| compound | symmetry | theory | volume per atom [Å³/atom] |
|---|---|---|---|
| Sr2YbCu2O4Cl2 | I4/mmm, no. 139 | r²SCAN+U | 15.5 |